Calculated properties

Within HSE06 momentum matrix elements and transition energies, Hg-doped Al6Ga30N36 is found to have a coefficient of radiative electron capture of 0.591 10⁻¹³ cm³/s.